Computed values

At the r2SCAN on r2SCAN+rVV10 geometries level, an isolated slab with 6 metal-atom layers built from bulk antipolar Pbca Hf₀.₅Zr₀.₅O₂ in the (001) orientation (indexed on a 10.0 × 5.2 × 5.1 Å cell, Hf and Zr in alternate planes, bare, doped with 1 Si for Hf per 53 Å² cell, dopants in the middle layers) (remark: not checked against measurements) shows a Si solution energy E_sol (α-cristobalite as source, monoclinic HfO₂ as by-product) of 2.213 eV per Si and a size of the change in the vacuum-level discontinuity caused by doping of 0.03 eV.